a single Cu adatom on two layers of pseudomorphic Zn on Cu(100) | r2SCAN+rVV10 (remark: not checked against measurements; the search for paths was incomplete; a lower site may have been missed; the adatom is metastable, as it's lower once it enters or rearranges the surface; it may sink or react before it hops; the adatom is partly embedded, or the surface buckles under it; probably depends on the cell's size; the added element's arrangement is assumed) | E_a for hopping along the fast-diffusion direction 0.211 eV
a-In-Ga-O (cation ratio In:Ga = 1:5), O atom (bonded to 1 In and 2 Ga; to 1 In and 3 Ga without the defect; 3.13 Å from the defect) at an O vacancy (charge 0; the missing O was bonded to 3 Ga; nearest metals Ga at 1.5 Å, Ga at 2.0 Å, Ga at 2.1 Å, In at 3.5 Å and Ga at 3.7 Å) | r²SCAN (remark: such values missed their lab check; a learned potential made the glass) | nuclear quadrupole coupling constant C_Q of ¹⁷O 3.48 MHz | asymmetry parameter η of the electric field gradient tensor 0.78
wurtzite AlN (P63mc), Fe on Al's site, charge 0, spin 5/2, about C3v symmetry, nucleus: N with 3 Al at 1.88 Å and 1 Fe at 1.97 Å, 1.97 Å from the atom with the most spin | HSE06 | p-orbital spin population in the atom's PAW sphere 0.104 electrons
gaseous ReO2(NH2), name: amidodioxorhenium | G0W0@ωB97X-D3(BJ)//ωB97X-D3(BJ) (remark: not checked against measurements) | binding energy of occupied level 1, counted from the highest, with levels of like energy grouped 8.8 eV | binding energy of occupied level 2, counted from the highest, with levels of like energy grouped 11.8 eV | binding energy of occupied level 3, counted from the highest, with levels of like energy grouped 11.8 eV | binding energy of occupied level 4, counted from the highest, with levels of like energy grouped 12.5 eV | binding energy of occupied level 5, counted from the highest, with levels of like energy grouped 13.3 eV | binding energy of occupied level 6, counted from the highest, with levels of like energy grouped 13.9 eV
antipolar orthorhombic (Pbca) Hf0.5Zr0.5O2 with Sc on 12.5% of the cation sites and Mo on 6.25% of the cation sites, stress-free, one quasi-random Hf13Zr13Sc4Mo2O64 cell | r²SCAN (remark: not checked against measurements) | energy relative to the polar o-phase (Pca2_1) 0.5 meV per formula unit
reaction of surface-bound HfBr₂ with one hydrogen adatom to yield HfBr and HBr, both adsorbed, on the Si-terminated (210) face of HfSi (b axis shortest, a axis longest) | RPBE//rev-vdW-DF2 (remark: this method puts whole depositions too far uphill) | reaction energy relative to isolated adsorbed species, without coadsorbate interactions 2.37 eV
baddeleyite (zirconium dioxide), point defect Mn(Zr), defect charge -2, electron spin 5/2, point symmetry ~C1 | DD-PBE0 on HSE06 geometries | sum of Mn atomic spin populations 4.65 electrons | sum of O atomic spin populations 0.30 electrons | sum of Zr atomic spin populations 0.05 electrons
monoclinic hafnia (#14), V(O)-Sc(Hf) complex, charge -1, on the O site with 4 Hf at 2.14 to 2.25 Å, atom: Sc with 6 O at 2.06 to 2.31 Å, part of the defect | r²SCAN (remark: the vacancy's electrons may be shared out unevenly) | ground-state Bader charge of Sc 2.03 e
Si(110) covered with hydrogen except at the reacting site, band of the symmetric C-H stretch of CH3 bonded to Si (one mode per cell) at the reacting site after the step SiH3CH3(g) → SiH2CH3* + H* (at two bonded surface atoms (bare Ge and bare Ge)), 1.3 nm² supercell | rev-vdW-DF2 (remark: not checked against measurements; the product may have lower forms) | per-cell infrared absorption intensity for light polarized normal to the surface 1.7 km/mol
aqueous Ga(OH)₂(H₂O)-AsH₂ + H₃PO₄ reaction (Ga–As cleavage, GaAs cluster model), 3 added explicit waters, c(etchant) = 1 mol/L, via initial addition of the new group to the metal | LC-ωPBE-D3(BJ)/SMD//B3LYP-D4 (remark: this method missed its lab check; includes the metal's uptake of water; the metal may hold too few waters) | second-intermediate free energy referenced to the free reactants (bond not yet broken, entering group other than water bonded to the metal, 25 °C) -10.8 kJ/mol
monoclinic gallium(III) oxide, Si(Ga)-C(O) complex, charge 0, spin 1/2, on the Ga site with 4 O at a mean 1.84 Å and the O site with 3 Ga at a mean 1.87 Å, about C1 symmetry, nucleus: Ga with 1 C at 1.94 Å and 5 O at 1.98 to 2.20 Å, 1.94 Å from the atom with the most spin | DD-PBE0 on HSE06 geometries | ⁶⁹Ga quadrupolar coupling constant C_Q -52.6 MHz | spin-up minus spin-down electron count in the atom's Voronoi cell 0.002 electrons
3C-SiC (F-43m), Pt on Si's site, net spin 0 μB at charge +2 and 1 μB at charge +1 | DD-r2SCAN (remark: the same atoms are lower as another defect) | E(+2/+1) - E_VBM 0.83 eV | E_CBM - E(+2/+1) 1.77 eV
rutile germania, V(Ge)-As(Ge) complex, charge -2, spin 1/2, about C1 symmetry, nucleus: As with 6 O at 1.71 to 1.93 Å, part of the defect, 4.41 Å from the atom with the most spin | DD-PBE0 on HSE06 geometries | arsenic-75 quadrupolar coupling constant C_Q 78.3 MHz | spin-up minus spin-down electron count in the atom's Voronoi cell 0.000 electrons
bixbyite indium(III) oxide, Zn(In)-N(O) complex, charge +2, spin 1, on the In site with 6 O at a mean 2.19 Å, about C1 symmetry, nucleus: In with 5 O at 2.10 to 2.17 Å, 3.35 Å from the atom with the most spin | HSE06 (remark: the isotropic part lacks core polarization) | smallest-magnitude principal value of the ¹¹⁵In hyperfine tensor 9.98 MHz | ¹¹⁵In A-tensor principal component (middle in magnitude) 10.5 MHz | largest-magnitude principal value of the ¹¹⁵In hyperfine tensor 19.1 MHz
Cu-doped ZnTe (F-43m, 5.6×10²⁰ cm⁻³, 3.12% of Zn sites substituted), neutral dopants in a periodic supercell, lattice constants fixed at the undoped r2SCAN+rVV10 values, without SOC | LAK on r2SCAN geometries (remark: the same calculation in HSE06 missed its lab check) | BM shift (undoped host, RBA, same hole density p) 0.291 eV | rigid-band optical mass of the undoped host at the same hole density 0.528 m₀ | bare plasma energy for the same number of holes in the rigid bands of the undoped host 1.21 eV
Ti₃AlC(001)/monoclinic HfO₂(001)/Ti₃AlC(001), O atom (bonded to 3 Hf at 2.06 to 2.36 Å and 1 Ti at 2.26 Å; 3.9 Å from the defect's centre; 3.1 Å into the monoclinic HfO2(001) from the electrode's outer plane) at Cl on C's site (0.8 Å into the electrode from the electrode's outer plane) in a stack | r²SCAN (remark: one small model of the interface; includes a wider rearrangement of the stack; the stack's own moments are left out) | Bader charge on O in the ground state -1.40 e | electron gain on the core-hole atom in bands within about 1 eV of the Fermi level -0.01
SiO2 on Si(110), O atom (bonded to 2 Si at 1.64 to 1.67 Å with an angle of 141°; 2.6 Å from the defect's centre; 0.4 Å into the Si from the interface) at a Si vacancy (charge -1; spin moment 1 μB; 2.9 Å into the Si from the interface) in a stack | r2SCAN ΔSCF on HSE06 geometries (remark: atoms' shifts narrowly missed their lab check; one small model of the interface; the mean of any spin-split line; includes this model's interface dipole) | E_B − ⟨E_B⟩ for O 1s (average taken inside the amorphous SiO₂ without the defect) -1.37 eV
GaN (gallium nitride), V(N)-Sc(Ga) complex, charge +2, spin 1/2, about Cs symmetry, nucleus: Ga with 4 N at 1.92 to 2.00 Å, 6.04 Å from the atom with the most spin, mean of 2 alike | DD-PBE0 on HSE06 geometries | ⁶⁹Ga quadrupolar coupling constant C_Q 18.1 MHz | spin-up minus spin-down electron count in the atom's Voronoi cell 0.003 electrons
ZnO (zinc oxide), point defect Ir(Zn), charge +1, spin 1, about Cs symmetry, nucleus: Zn with 4 O at 1.95 to 1.96 Å, 3.4 Å from the atom with the most spin, mean of 2 alike | PBEsol on HSE06 geometries | C_Q(⁶⁷Zn) 9.42 MHz | spin-up minus spin-down electron count in the atom's Voronoi cell 0.017 electrons
excess fluorine atom in a-Ti₄₇N₃₃O₂₀, averaged over structural models | r²SCAN (remark: not checked against measurements; a site's energy may be too low, if the glass itself settled; a most stable site has a host atom moved to another place, and a lower one may have been missed; the glass itself settled at a site, which makes this unsure; a cell of the glass isn't fully settled; a learned potential made the glass) | zero-point energy correction to E_sol at the most stable site, F₂(g) reference 0.02 eV
La,Sc-codoped polar orthorhombic (Pca2_1) ZrO₂ with La on 3.12% and Sc on 3.12% of the cation sites and compensating vacancies on 1.56% of the O sites, fully relaxed, single Zr₃₀LaScO₆₃ SQS | LDA (remark: not checked against measurements) | bulk modulus (Voigt–Reuss–Hill average) 213 GPa | G_VRH 102 GPa
the aqueous cleavage of the Ge-Ge bond of Ge(GeH3)(OH)2-GeH3 (a cluster model of germanium) by F⁻, 6 further explicit waters, etchant at 1 mol/L, associative path | ωB97M-V/C-PCM//B3LYP-D4 (remark: this method missed its lab check) | complexation free energy at 25 °C (reactant complex minus separated reactants) 9.7 kJ/mol | Gibbs energy of activation Δ‡G for TS1 measured from the isolated reactants (formation of the Ge-F bond, 25 °C) 30.6 kJ/mol | ΔG for forming the first intermediate, an adduct, from the separate reactants at 25 °C 31.5 kJ/mol | Gibbs free energy ΔG at 25 °C of the second transition state, in which the Ge–Ge bond breaks, referenced to infinitely separated reactants 86.6 kJ/mol | G_rel of intermediate 2 after bond scission and attachment of a new group to the center (25 °C, reference: separated reactants) 81.6 kJ/mol | Gibbs free energy change at 25 °C from the isolated reactants to the third transition state (transfer of hydrogen) 98.1 kJ/mol
In-Ga-Zn oxide (amorphous, 10:1:1 metal atomic ratio), O atom (bonded to 3 In and 1 Zn; 3.85 Å from the defect) at an O vacancy holding one H (charge -1; as H on metal; the missing O was bonded to 4 In; nearest metals In at 2.0 Å, In at 2.0 Å, In at 2.5 Å, In at 2.5 Å and Zn at 3.4 Å) | r²SCAN (remark: not checked against measurements; a learned potential made the glass; it may ionize in a larger cell; metals trap two of the electrons, and in HSE06 such forms are almost never as stable as charge +1; without the cell's charged background, about 0.2 eV higher per unit of positive charge; with the core hole its sign may differ) | initial-state chemical shift of the O 1s binding energy from its mean in the defect-free film -0.48 eV | initial-state O 1s core-level shift (CLS) from the same atom's binding energy in the pristine structure 0.04 eV
the reaction MoH2Cp2* → MoH2(cyclo[CCHCHCHCH])(Cp)* + H* on Mo(111) | harmonic transition-state theory on rev-vdW-DF2 (remark: this method missed its lab check on barriers; an adsorbate's ring lies on the surface, and has nearly left its metal; it probably has a faster way to split; only an estimate, as no saddle converged; further bonds break past the saddle) | log10(k_f/s⁻¹) at 200 °C 1.2 | log10(k_f/s⁻¹) at 300 °C 3.4 | log10(k_f/s⁻¹) at 400 °C 4.9 | log10 of the site-normalized backward rate constant in s⁻¹ at unit coverages, 300 °C -0.1
gaseous ZrCl3(hmds)⁻, doublet, anion of: (bis(trimethylsilyl)amido)trichlorozirconium | ωB97X-D3(BJ) | Hirshfeld partial charge on zirconium 0.42 e | Hirshfeld atomic charge of each Cl -0.33 e | Hirshfeld charge on the hexamethyldisilazide ligand -0.46 e | Zr Hirshfeld spin population 0.79 | Hirshfeld spin population ρ_spin of each Cl 0.03 | Hirshfeld spin population on the bis(trimethylsilyl)amido ligand 0.10
Sn substituting for Al at the coincidence interface of Al-terminated θ-CuAl₂(001) with TiN(001), 1 solute per 0.72 nm², 1:4 surface unit cell match, twist angle 0°, TiN strain 0.3% and 0.3% | GGA-PBEsol (remark: the same calculation in r2SCAN missed its lab check; an idealized interface, with no sites tried inside the TiN) | Rice-Wang embrittlement energy per solute atom, signed negative for embrittlers and positive for cohesion enhancers, solute ending up on the CuAl₂ fracture surface -1.11 eV
a-In-Zn-O (cation ratio In:Zn = 1:1), Zn atom (bonded to 4 O; 2.51 Å from the defect) at an O vacancy with one H 4.2 Å away (charge +1; as H on metal; the missing O was bonded to 3 In and 1 Zn; the metals nearest to the vacant site are In at 2.0 Å, In at 2.3 Å, In at 2.5 Å, Zn at 2.6 Å and Zn at 2.6 Å) | LAK on r2SCAN geometries (remark: such values missed their lab check; a learned potential made the glass) | ⁶⁷Zn quadrupole coupling C_Q (eQV_zz/h) 40.9 MHz
the reaction Ru(Me-amd)2(CO)2(g) + Al(CH3CH(CH2)CH3)3(g) → RuAl(s) + 3 CH3C(CH2)CH3(g) + 4/3 CH3CCH(g) + 4 HCN(g) + 2 CO(g) + 35/6 H2(g), Me-amd: N,N'-dimethylacetamidinate | ωB97M(2) with measured sublimation enthalpies and rev-vdW-DF2's formation energy of the solid (remark: the same calculation in ωB97M-V missed its lab check) | reaction enthalpy ΔH at T = 298 K 9.84 eV
interstitial O near the interface of amorphous SiO2 on amorphous InGaZnO4, 1.8 Å into the amorphous SiO2 from interface 1, bonded to 2 Si at charge +2, bonded to 2 Si at charge -2 | r²SCAN (remark: one site in one model; a metastable level in HSE06; the same calculation in HSE06 missed its lab check) | ε(0/-1) − E_VBM, a-InGaZnO₄ 1.06 eV | ε(-1/-2) − E_VBM, a-InGaZnO₄ 1.38 eV
substitutional Ag impurity at a lattice site 2.3 Å beneath the (10-11) surface of Ru | rev-vdW-DF2 | h_Ag above the clean-surface top atomic plane -2.32 Å | Δr(Ag) relative to the lattice site 0.05 Å | d_min(Ag–Ru) 2.68 Å | Ag Bader charge -0.09 e | maximum relaxation distance of any host atom 0.10 Å
wurtzite GaN with Ca on 4.17% of the cation sites and Ge on 4.17% of the cation sites, stress-free, one quasi-random Ga44Ca2Ge2N48 cell | r2SCAN+rVV10 | cell volume divided by the number of cation sites 23.02 Å3 | c/a ratio 1.626 | ū (cell-averaged internal parameter) 0.3772
(01-12) surface of InF₃, reaction In(CF3COO)2* + F* + CF3COOH(g) → In(CF3COO)3* + HF(g) at a top In atom (originally bonded to 6 F), surface unit cell of 1.17 nm² | ωB97M-V//r2SCAN+rVV10 (remark: not checked against measurements; a state may be metastable) | ligand uptake energy (negative = exothermic) 0.26 eV